We ran hybrid DFT (HSE06) on Zn on Cd's site in zinc-blende CdTe (F-43m) (neutral) (remark: its small supercell probably lowers the symmetry; a lower structure may have been missed; this charge state may not be the stable one) and found that its on-site IFC of Zn (softest axis) is 4.3 eV/Å², its intermediate principal value of the onsite force-constant tensor Φii of the zinc atom is 4.4 eV/Å² and its Zn self-force constant along the stiffest principal axis is 4.4 eV/Å².
We ran DFT (r2SCAN) on the Zn interstitial in C (No. 227) (charge +2) and found that its diagonal element of the isotropic on-site force-constant matrix of Zn is 43.2 eV/Å².